Computed values

| crystal | space group | case | method | result |
|---|---|---|---|---|
| orthorhombic PtCo3B2 | Fmm2, no. 42 | on the lattice of NiCo3B2 | DFT-PBEsol | density of states N(E) averaged over approximately EF ± 0.2 eV 0.988 states/eV per atom; electron spin polarization in an energy window around EF -42.33 %; largest atomic spin magnetic moment 0.594 μB |
| MoCr4Al | F-43m | -0.75% uniaxial strain along [110] | MS1 | density of states N(E) averaged over approximately EF ± 0.2 eV 0.516 states/eV per atom; elastic strain energy 0.624 meV atom⁻¹; uniaxial stress (tension positive) -2.097 GPa |
| orthorhombic ZrW3Si2 | Fmm2, no. 42 | on the lattice of ZrTa3Si2 | AM05 | density of states N(E) averaged over approximately EF ± 0.2 eV 0.834 states/eV per atom |
| Sc2TaCo | Imm2 | +2% biaxial strain in the (010) plane, other dimensions held | HSEsol | density of states N(E) averaged over approximately EF ± 0.2 eV 0.455 states/eV per atom; ⟨vF⟩ 4.521 10⁵ m/s; elastic strain energy 12.67 meV atom⁻¹; mean in-plane stress σ∥ (positive = tensile) 5.513 GPa |